Relaxed structures from a DFT study of SiH3SiH2SiH2 adsorbed on Si-terminated tetragonal MoSi2(112) precovered with 4.0 N(CH3)2 per nm²

They can include metastable forms and reference structures, such as a clean host or a free molecule. Learned potentials proposed many of the starting structures, and made any amorphous part.

A slab (C10H37Mo24N5Si63), relaxed in rev-vdW-DF2 with the first 48 atoms held:
139
Lattice="12.8556 0 0 -3.222 9.6417 0 0 0 30" pbc="T T F"
Si 3.178 3.18 6
Si 9.606 3.18 6
Si -0.039 6.394 6
Si 6.389 6.394 6
Si 3.172 9.608 6
Si 9.6 9.608 6
Si 5.609 2.397 6.673
Si 12.036 2.397 6.673
Si 2.392 5.611 6.673
Si 8.82 5.611 6.673
Si -0.825 8.825 6.673
Si 5.603 8.825 6.673
Mo 1.581 1.583 7.321
Mo 8.009 1.583 7.321
Mo 4.793 4.797 7.321
Mo 11.22 4.797 7.321
Mo 1.576 8.011 7.321
Mo 8.004 8.011 7.321
Si 3.982 0.769 7.968
Si 10.41 0.769 7.968
Si 0.765 3.983 7.968
Si 7.193 3.983 7.968
Si 3.977 7.197 7.968
Si 10.404 7.197 7.968
Si 3.196 3.199 8.641
Si 9.624 3.199 8.641
Si -0.02 6.413 8.641
Si 6.407 6.413 8.641
Si 3.191 9.627 8.641
Si 9.619 9.627 8.641
Mo 5.597 2.385 9.289
Mo 12.024 2.385 9.289
Mo 2.38 5.599 9.289
Mo 8.808 5.599 9.289
Mo -0.836 8.813 9.289
Mo 5.591 8.813 9.289
Si 1.57 1.571 9.937
Si 7.997 1.571 9.937
Si 4.781 4.785 9.937
Si 11.209 4.785 9.937
Si 1.564 7.999 9.937
Si 7.992 7.999 9.937
Si 4 0.787 10.609
Si 10.428 0.787 10.609
Si 0.784 4.001 10.609
Si 7.212 4.001 10.609
Si 3.995 7.215 10.609
Si 10.423 7.215 10.609
Mo 9.621 3.2 11.241
Mo 6.408 6.413 11.249
Mo 3.193 9.627 11.246
Mo 9.613 9.628 11.237
Mo 3.201 3.201 11.268
Mo -0.02 6.413 11.254
Si 5.612 2.403 11.88
Si 12.046 2.404 11.869
Si 2.4 5.61 11.881
Si 8.835 5.617 11.865
Si -0.815 8.827 11.867
Si 5.611 8.829 11.867
Si 7.989 1.583 12.745
Si 1.571 1.584 12.769
Si 4.785 4.804 12.755
Si 11.201 4.789 12.767
Si 1.569 8.012 12.756
Si 7.985 8.001 12.766
Mo 4.012 0.786 13.129
Mo 10.433 0.806 13.134
Mo 0.781 4.004 13.134
Mo 7.226 4.019 13.132
Mo 4.01 7.232 13.135
Mo 10.434 7.236 13.133
Si 9.551 3.173 13.822
Si -0.086 6.401 13.832
Si 6.354 6.373 13.835
Si 3.153 9.604 13.834
Si 9.536 9.625 13.798
Si 3.155 3.181 13.863
Si 5.678 2.4 14.47
Si 11.948 2.606 14.504
Si 8.837 5.742 14.479
Si 2.267 5.83 14.491
Si 5.636 8.932 14.476
Si -0.949 9.077 14.487
N 11.927 2.675 16.244
N 8.921 5.647 16.215
N 2.286 5.817 16.245
N 5.769 8.707 16.197
N -1.083 9.25 16.219
H 7.769 9.346 16.235
H 4.027 0.496 16.327
H 0.91 3.688 16.29
H -1.967 6.401 16.284
H 4.096 4.737 16.355
H 3.884 7.791 16.414
H 9.838 8.447 16.419
H 10.053 1.75 16.529
H 6.992 4.849 16.467
H 0.644 7.127 16.456
Si 6.369 1.817 16.68
H 7.861 1.966 16.651
H 7.511 7.694 16.849
C 7.084 8.715 16.815
H 6.121 0.356 16.933
C 10.177 5.854 16.919
C 4.841 7.881 16.943
C 3.137 0.361 16.953
C 0.169 3.268 16.983
C 3.239 5.016 16.989
C -2.309 9.074 16.974
C 10.865 2.205 17.111
C 7.906 5.039 17.05
C 1.388 6.599 17.073
H 5.255 6.862 17.081
H 0.431 0.407 17.178
H 2.76 1.362 17.246
H 10.64 4.892 17.195
H 2.787 4.08 17.379
H 8.254 4.079 17.476
H 0.667 2.521 17.634
H -0.195 4.079 17.642
H 10.441 3.037 17.705
H 1.943 7.362 17.656
H 11.244 1.461 17.835
H 0.842 5.962 17.796
H 10.011 6.426 17.849
H 7.025 9.101 17.849
H 3.629 5.576 17.857
H 7.645 5.703 17.898
H 4.659 8.313 17.945
H -2.101 8.589 17.946
H 0.214 9.472 17.878
Si 5.703 2.769 18.73
H 5.644 4.265 18.746
H 4.358 2.266 19.155
H 8.661 2.618 19.858
H 7.444 0.559 20.203
Si 7.334 2.05 20.256
H 7.062 2.449 21.671

A slab (C10H37Mo24N5Si63), relaxed in rev-vdW-DF2 with the first 48 atoms held:
139
Lattice="12.8556 0 0 -3.222 9.6417 0 0 0 30" pbc="T T F"
Si 3.178 3.18 6
Si 9.606 3.18 6
Si -0.039 6.394 6
Si 6.389 6.394 6
Si 3.172 9.608 6
Si 9.6 9.608 6
Si 5.609 2.397 6.673
Si 12.036 2.397 6.673
Si 2.392 5.611 6.673
Si 8.82 5.611 6.673
Si -0.825 8.825 6.673
Si 5.603 8.825 6.673
Mo 1.581 1.583 7.321
Mo 8.009 1.583 7.321
Mo 4.793 4.797 7.321
Mo 11.22 4.797 7.321
Mo 1.576 8.011 7.321
Mo 8.004 8.011 7.321
Si 3.982 0.769 7.968
Si 10.41 0.769 7.968
Si 0.765 3.983 7.968
Si 7.193 3.983 7.968
Si 3.977 7.197 7.968
Si 10.404 7.197 7.968
Si 3.196 3.199 8.641
Si 9.624 3.199 8.641
Si -0.02 6.413 8.641
Si 6.407 6.413 8.641
Si 3.191 9.627 8.641
Si 9.619 9.627 8.641
Mo 5.597 2.385 9.289
Mo 12.024 2.385 9.289
Mo 2.38 5.599 9.289
Mo 8.808 5.599 9.289
Mo -0.836 8.813 9.289
Mo 5.591 8.813 9.289
Si 1.57 1.571 9.937
Si 7.997 1.571 9.937
Si 4.781 4.785 9.937
Si 11.209 4.785 9.937
Si 1.564 7.999 9.937
Si 7.992 7.999 9.937
Si 4 0.787 10.609
Si 10.428 0.787 10.609
Si 0.784 4.001 10.609
Si 7.212 4.001 10.609
Si 3.995 7.215 10.609
Si 10.423 7.215 10.609
Mo 9.621 3.201 11.24
Mo 6.408 6.413 11.248
Mo 3.193 9.627 11.246
Mo 9.613 9.628 11.237
Mo 3.201 3.202 11.268
Mo -0.02 6.413 11.255
Si 5.612 2.404 11.88
Si 12.046 2.404 11.869
Si 2.4 5.611 11.881
Si 8.835 5.618 11.865
Si -0.815 8.826 11.868
Si 5.612 8.83 11.867
Si 7.989 1.583 12.746
Si 1.571 1.585 12.768
Si 4.784 4.804 12.755
Si 11.202 4.79 12.764
Si 1.568 8.012 12.757
Si 7.985 8.001 12.767
Mo 4.012 0.786 13.129
Mo 10.433 0.807 13.133
Mo 0.782 4.005 13.134
Mo 7.226 4.019 13.132
Mo 4.01 7.233 13.135
Mo 10.433 7.236 13.136
Si 9.55 3.175 13.819
Si -0.089 6.402 13.836
Si 6.353 6.373 13.833
Si 3.153 9.604 13.833
Si 9.535 9.627 13.798
Si 3.154 3.181 13.864
Si 5.675 2.402 14.47
Si 11.942 2.618 14.502
Si 8.836 5.739 14.484
Si 2.264 5.835 14.49
Si 5.638 8.934 14.476
Si -0.953 9.083 14.486
N 11.907 2.7 16.242
N 8.891 5.645 16.221
N 2.292 5.822 16.244
N 5.772 8.711 16.197
N -1.084 9.266 16.217
H 7.759 9.388 16.241
H 4.05 0.458 16.326
H 0.886 3.719 16.298
H 4.103 4.744 16.347
H -2.016 6.439 16.329
H 6.976 4.801 16.43
H 3.898 7.774 16.411
H 9.818 8.516 16.42
H 10.03 1.775 16.511
H 0.642 7.122 16.466
Si 6.367 1.815 16.68
H 7.857 1.98 16.652
C 7.084 8.745 16.819
C 3.149 0.367 16.944
H 6.135 0.351 16.928
H 7.53 7.733 16.857
C 4.852 7.877 16.943
C 0.131 3.316 16.987
C 3.246 5.018 16.983
C 7.862 5.039 17.04
C 10.106 5.924 16.966
C -2.321 9.142 16.965
H 0.439 0.491 17.134
C 10.827 2.251 17.098
C 1.402 6.609 17.076
H 5.277 6.863 17.086
H 2.799 1.387 17.204
H 10.568 4.992 17.335
H 2.795 4.078 17.366
H 8.22 4.107 17.514
H -0.248 4.146 17.613
H 1.959 7.385 17.64
H 0.616 2.59 17.669
H 10.386 3.097 17.656
H 0.875 5.978 17.817
H 9.886 6.555 17.847
H 11.192 1.529 17.851
H 3.635 5.572 17.854
H 7.549 5.725 17.852
H 4.662 8.31 17.944
H 7.014 9.133 17.852
H 0.197 9.495 17.887
H -2.135 8.68 17.952
Si 5.697 2.751 18.736
H 5.63 4.246 18.762
H 4.356 2.238 19.162
H 8.662 2.591 19.847
H 7.44 0.537 20.2
Si 7.335 2.029 20.252
H 7.074 2.429 21.669

A slab (C10H37Mo24N5Si63), relaxed in rev-vdW-DF2 with the first 48 atoms held:
139
Lattice="12.8556 0 0 -3.222 9.6417 0 0 0 30" pbc="T T F"
Si 3.178 3.18 6
Si 9.606 3.18 6
Si -0.039 6.394 6
Si 6.389 6.394 6
Si 3.172 9.608 6
Si 9.6 9.608 6
Si 5.609 2.397 6.673
Si 12.036 2.397 6.673
Si 2.392 5.611 6.673
Si 8.82 5.611 6.673
Si -0.825 8.825 6.673
Si 5.603 8.825 6.673
Mo 1.581 1.583 7.321
Mo 8.009 1.583 7.321
Mo 4.793 4.797 7.321
Mo 11.22 4.797 7.321
Mo 1.576 8.011 7.321
Mo 8.004 8.011 7.321
Si 3.982 0.769 7.968
Si 10.41 0.769 7.968
Si 0.765 3.983 7.968
Si 7.193 3.983 7.968
Si 3.977 7.197 7.968
Si 10.404 7.197 7.968
Si 3.196 3.199 8.641
Si 9.624 3.199 8.641
Si -0.02 6.413 8.641
Si 6.407 6.413 8.641
Si 3.191 9.627 8.641
Si 9.619 9.627 8.641
Mo 5.597 2.385 9.289
Mo 12.024 2.385 9.289
Mo 2.38 5.599 9.289
Mo 8.808 5.599 9.289
Mo -0.836 8.813 9.289
Mo 5.591 8.813 9.289
Si 1.57 1.571 9.937
Si 7.997 1.571 9.937
Si 4.781 4.785 9.937
Si 11.209 4.785 9.937
Si 1.564 7.999 9.937
Si 7.992 7.999 9.937
Si 4 0.787 10.609
Si 10.428 0.787 10.609
Si 0.784 4.001 10.609
Si 7.212 4.001 10.609
Si 3.995 7.215 10.609
Si 10.423 7.215 10.609
Mo 3.193 3.197 11.237
Mo -0.024 6.414 11.237
Mo 9.616 9.626 11.242
Mo 9.628 3.199 11.252
Mo 6.411 6.418 11.262
Mo 3.192 9.628 11.265
Si -0.802 2.399 11.865
Si 5.608 2.407 11.881
Si 2.408 5.612 11.87
Si 8.826 5.612 11.868
Si -0.815 8.833 11.869
Si 5.6 8.835 11.874
Si 11.206 4.791 12.748
Si 7.995 8.014 12.738
Si 1.562 1.577 12.769
Si 8.008 1.583 12.762
Si 4.783 4.789 12.776
Si 1.561 8.013 12.771
Mo 3.998 0.799 13.131
Mo 10.447 0.799 13.13
Mo 0.799 4.026 13.132
Mo 7.226 4.013 13.137
Mo 3.996 7.216 13.138
Mo 10.431 7.229 13.129
Si 3.133 3.18 13.821
Si 9.576 3.162 13.84
Si -0.102 6.405 13.801
Si 6.374 6.4 13.849
Si 9.559 9.596 13.826
Si 3.151 9.611 13.854
Si -0.818 2.547 14.459
Si 5.506 2.577 14.48
Si 8.847 5.724 14.47
Si 2.283 5.853 14.503
Si 5.683 8.839 14.486
Si -0.882 8.998 14.508
N -0.688 2.374 16.185
H 1.291 3.086 16.233
N 8.963 5.513 16.205
H -1.82 5.878 16.216
N 2.15 6.018 16.229
N 5.716 8.931 16.237
H 7.806 1.068 16.299
H 3.945 7.101 16.342
N -0.894 8.965 16.251
H 4.239 0.196 16.37
H 0.286 5.057 16.431
H 10.23 1.624 16.455
H 6.964 4.948 16.499
H 7.236 7.491 16.495
H 10.071 8.05 16.48
Si 4.84 3.123 16.704
C 0.623 2.437 16.813
H 10.577 4.251 16.774
H 4.928 4.619 16.782
C 10.284 5.318 16.787
H 1.095 1.44 16.858
H 3.379 2.822 16.863
H 8.152 3.667 16.881
C 7.957 4.76 16.925
C 8.106 0.235 16.957
C 11.204 1.621 16.96
C 0.998 5.643 17.026
C 3.121 6.778 16.992
C 0.218 9.471 17.033
H 11.513 0.565 17.087
C 6.465 8.016 17.078
C -1.97 8.468 17.089
H 0.478 6.544 17.406
H 2.651 7.678 17.435
H 3.959 9.413 17.355
H 5.82 7.255 17.562
H 3.118 0.657 17.694
H 0.638 8.68 17.683
H -2.384 9.277 17.721
H 8.656 0.662 17.815
H 0.542 2.832 17.841
H 10.298 5.666 17.836
H 3.534 6.175 17.823
H -1.601 7.684 17.773
H 1.305 5.04 17.9
H 6.98 8.571 17.885
H 11.086 2.067 17.966
H 7.943 5.058 17.99
Si 5.708 2.385 18.768
H 7.178 2.606 18.945
H 5.447 0.927 18.997
H 3.064 3.461 20.156
H 4.844 5.096 20.165
Si 4.535 3.645 20.362
H 4.858 3.285 21.777

A slab (C10H37Mo24N5Si63), relaxed in rev-vdW-DF2 with the first 48 atoms held:
139
Lattice="12.8556 0 0 -3.222 9.6417 0 0 0 30" pbc="T T F"
Si 3.178 3.18 6
Si 9.606 3.18 6
Si -0.039 6.394 6
Si 6.389 6.394 6
Si 3.172 9.608 6
Si 9.6 9.608 6
Si 5.609 2.397 6.673
Si 12.036 2.397 6.673
Si 2.392 5.611 6.673
Si 8.82 5.611 6.673
Si -0.825 8.825 6.673
Si 5.603 8.825 6.673
Mo 1.581 1.583 7.321
Mo 8.009 1.583 7.321
Mo 4.793 4.797 7.321
Mo 11.22 4.797 7.321
Mo 1.576 8.011 7.321
Mo 8.004 8.011 7.321
Si 3.982 0.769 7.968
Si 10.41 0.769 7.968
Si 0.765 3.983 7.968
Si 7.193 3.983 7.968
Si 3.977 7.197 7.968
Si 10.404 7.197 7.968
Si 3.196 3.199 8.641
Si 9.624 3.199 8.641
Si -0.02 6.413 8.641
Si 6.407 6.413 8.641
Si 3.191 9.627 8.641
Si 9.619 9.627 8.641
Mo 5.597 2.385 9.289
Mo 12.024 2.385 9.289
Mo 2.38 5.599 9.289
Mo 8.808 5.599 9.289
Mo -0.836 8.813 9.289
Mo 5.591 8.813 9.289
Si 1.57 1.571 9.937
Si 7.997 1.571 9.937
Si 4.781 4.785 9.937
Si 11.209 4.785 9.937
Si 1.564 7.999 9.937
Si 7.992 7.999 9.937
Si 4 0.787 10.609
Si 10.428 0.787 10.609
Si 0.784 4.001 10.609
Si 7.212 4.001 10.609
Si 3.995 7.215 10.609
Si 10.423 7.215 10.609
Mo 9.621 3.201 11.24
Mo 6.408 6.413 11.248
Mo 3.193 9.627 11.246
Mo 9.613 9.628 11.237
Mo 3.201 3.202 11.268
Mo -0.021 6.413 11.255
Si 5.612 2.404 11.879
Si 12.046 2.405 11.868
Si 2.4 5.611 11.881
Si 8.834 5.618 11.865
Si -0.816 8.826 11.868
Si 5.611 8.83 11.867
Si 7.989 1.583 12.745
Si 1.571 1.585 12.768
Si 4.784 4.804 12.755
Si 11.202 4.79 12.764
Si 1.568 8.012 12.758
Si 7.984 8.001 12.768
Mo 4.012 0.787 13.128
Mo 10.433 0.808 13.133
Mo 0.781 4.005 13.134
Mo 7.226 4.02 13.132
Mo 4.01 7.234 13.135
Mo 10.433 7.236 13.137
Si 9.549 3.175 13.819
Si -0.088 6.402 13.836
Si 6.353 6.374 13.833
Si 3.153 9.604 13.833
Si 9.534 9.628 13.798
Si 3.155 3.182 13.864
Si 5.678 2.401 14.47
Si 11.942 2.619 14.502
Si 8.838 5.737 14.484
Si 2.265 5.833 14.491
Si 5.639 8.933 14.475
Si -0.954 9.087 14.486
N 11.905 2.704 16.241
N 8.888 5.644 16.222
N 2.289 5.826 16.245
N 5.773 8.712 16.196
N -1.085 9.277 16.216
H 7.758 9.396 16.241
H 4.046 0.476 16.321
H 0.883 3.724 16.296
H -2.023 6.447 16.334
H 4.087 4.728 16.356
H 6.976 4.794 16.427
H 3.901 7.773 16.411
H 9.816 8.529 16.422
H 10.027 1.782 16.51
H 0.651 7.143 16.456
Si 6.368 1.813 16.68
H 7.858 1.977 16.655
C 7.085 8.751 16.819
H 6.135 0.349 16.926
C 3.147 0.38 16.942
H 7.534 7.739 16.856
C 4.856 7.873 16.941
C 0.127 3.325 16.985
C 3.236 5.02 16.992
C 7.857 5.039 17.039
C 10.098 5.935 16.972
C -2.321 9.152 16.966
H 0.441 0.502 17.138
C 10.823 2.259 17.096
C 1.401 6.622 17.072
H 5.281 6.859 17.077
H 2.794 1.399 17.203
H 2.775 4.092 17.39
H 10.561 5.008 17.351
H 8.218 4.11 17.519
H -0.254 4.158 17.606
H 1.962 7.39 17.64
H 0.61 2.602 17.673
H 10.381 3.108 17.65
H 7.539 5.728 17.846
H 0.861 5.995 17.808
H 9.87 6.572 17.845
H 11.186 1.54 17.854
H 3.636 5.582 17.853
H 4.669 8.301 17.944
H 7.013 9.137 17.852
H 0.2 9.508 17.883
H -2.133 8.689 17.952
Si 5.696 2.747 18.736
H 5.627 4.243 18.764
H 4.356 2.232 19.163
H 8.66 2.601 19.855
H 7.453 0.533 20.181
Si 7.336 2.023 20.25
H 7.067 2.405 21.671

A slab (C10H30Mo24N5Si60), relaxed in rev-vdW-DF2 with the first 48 atoms held:
129
Lattice="12.8556 0 0 -3.222 9.6417 0 0 0 30" pbc="T T F"
Si 3.178 3.18 6
Si 9.606 3.18 6
Si -0.039 6.394 6
Si 6.389 6.394 6
Si 3.172 9.608 6
Si 9.6 9.608 6
Si 5.609 2.397 6.673
Si 12.036 2.397 6.673
Si 2.392 5.611 6.673
Si 8.82 5.611 6.673
Si -0.825 8.825 6.673
Si 5.603 8.825 6.673
Mo 1.581 1.583 7.321
Mo 8.009 1.583 7.321
Mo 4.793 4.797 7.321
Mo 11.22 4.797 7.321
Mo 1.576 8.011 7.321
Mo 8.004 8.011 7.321
Si 3.982 0.769 7.968
Si 10.41 0.769 7.968
Si 0.765 3.983 7.968
Si 7.193 3.983 7.968
Si 3.977 7.197 7.968
Si 10.404 7.197 7.968
Si 3.196 3.199 8.641
Si 9.624 3.199 8.641
Si -0.02 6.413 8.641
Si 6.407 6.413 8.641
Si 3.191 9.627 8.641
Si 9.619 9.627 8.641
Mo 5.597 2.385 9.289
Mo 12.024 2.385 9.289
Mo 2.38 5.599 9.289
Mo 8.808 5.599 9.289
Mo -0.836 8.813 9.289
Mo 5.591 8.813 9.289
Si 1.57 1.571 9.937
Si 7.997 1.571 9.937
Si 4.781 4.785 9.937
Si 11.209 4.785 9.937
Si 1.564 7.999 9.937
Si 7.992 7.999 9.937
Si 4 0.787 10.609
Si 10.428 0.787 10.609
Si 0.784 4.001 10.609
Si 7.212 4.001 10.609
Si 3.995 7.215 10.609
Si 10.423 7.215 10.609
Mo 9.615 3.2 11.244
Mo 3.191 9.631 11.249
Mo 9.617 9.625 11.244
Mo 3.195 3.199 11.256
Mo -0.021 6.417 11.26
Mo 6.411 6.406 11.26
Si 5.617 2.406 11.841
Si 12.047 2.406 11.863
Si 2.398 5.611 11.875
Si 8.832 5.614 11.869
Si -0.82 8.828 11.866
Si 5.617 8.822 11.874
Si 8.013 1.59 12.71
Si 4.775 4.817 12.749
Si 1.564 8.015 12.749
Si 1.564 1.576 12.765
Si 11.195 4.786 12.781
Si 7.99 8.012 12.764
Mo 4.015 0.802 13.147
Mo 10.442 0.806 13.128
Mo 0.778 4.007 13.131
Mo 3.999 7.227 13.123
Mo 10.433 7.233 13.146
Mo 7.229 4.015 13.16
Si 9.576 3.174 13.831
Si -0.093 6.396 13.843
Si 3.151 9.609 13.817
Si 9.543 9.617 13.823
Si 3.101 3.225 13.851
Si 6.348 6.426 13.853
Si 5.531 2.548 14.277
Si -0.846 2.539 14.487
Si 8.795 5.771 14.491
Si 2.246 5.892 14.484
Si -0.916 9.043 14.487
Si 5.493 9.092 14.482
H 4.344 5.118 16.135
N -0.827 2.489 16.224
N 8.854 5.553 16.225
N 2.39 5.897 16.229
N 5.495 9.035 16.236
N -0.92 9.167 16.227
H 4.208 0.411 16.291
H 0.905 3.675 16.343
H -1.977 6.131 16.313
H 7.484 8.336 16.3
H 10.272 1.334 16.41
H 6.893 4.809 16.435
H 10.017 8.331 16.493
H 6.778 0.152 16.559
H 0.518 6.787 16.606
C 7.867 4.765 16.942
C 3.541 5.287 16.87
C 10.149 5.545 16.891
C 6.556 8.287 16.89
C 3.349 0.227 16.951
C 11.062 1.775 17.035
C 0.226 3.111 17.001
H 8.161 3.696 17.007
H 10.543 4.516 16.981
H 6.293 7.216 17.011
C 4.275 9.101 17.022
H 3.782 8.115 17.126
C -2.053 8.839 17.072
C 1.392 6.399 17.152
H 2.993 1.205 17.335
H 3.283 4.309 17.33
H 0.735 0.112 17.52
H 11.545 0.962 17.609
H 0.82 2.356 17.554
H 3.945 5.938 17.669
H 10.585 2.456 17.768
H -0.201 3.805 17.751
H 1.801 7.228 17.763
H 0.467 9.271 17.818
H 1.047 5.614 17.852
H 10.067 5.975 17.906
H -1.748 8.175 17.903
H 6.76 8.703 17.894
H 7.749 5.15 17.972
H 4.504 9.484 18.034
